DFT results

| Crystal | System | Method | Remark | Highest stable charge state [e] |
|---|---|---|---|---|
| hexagonal MoSi2 | interstitial Mn | hybrid DFT (HSE06) | a lower state may be missing; a further charge may be stable; this method missed its lab check | 0.00 |